DFT results

Task: estimate the DFT-PBEsol result for a (11-20) film of Mo2C (about 10 Å thick, with W for the outermost Mo).
Answer: density of states within about 0.2 eV of the Fermi level 0.771 states/eV per atom

Q: What does DFT-HSE06 give for a neutral silver-on-gold antisite (next to 8 Au and 4 Cu) in Au5Ag2Cu (space group #12) (32-atom cell, from the pure elements) (remark: doubtful: it includes the strain energy of another functional's geometry)?
A: The defect formation energy is 0.00 eV.

Task: estimate the DFT-r2SCAN result for HfPb5O8 (space group P1) (middle pair) (remark: doubtful: the reference from which the result counts may be unsound).
Answer: interaction energy of the pair (negative for attraction) 2.388 eV

Task: estimate the DFT-HSE06 result for a substitutional bismuth impurity at the tellurium site in YAsTe (space group #62) (1 in 8).
Answer: calculated gap between filled and empty levels 0.000 eV

Q: What does mBEEF give for Hf2ZrNi (110) (space group #123) (6.7 Å film)?
A: The density of states within about 0.2 eV of the Fermi level is 1.169 states/eV per atom.

Task: estimate the r2SCAN+SOC result for Sn substituting for Si in MgRuRhSi (space group F-43m) (1 in 8).
Answer: substitution energy 1.21 eV

Task: estimate the DFT-PBEsol result for the (110) surface of Hf4ZrRh (space group P4/mmm) (6.8 Å film).
Answer: surface energy 1.81 J/m2

Q: What does DFT-PBEsol give for La2Ni2O5 (110) (space group #84) (9.3 Å film)?
A: The ionization energy is 2.68 eV.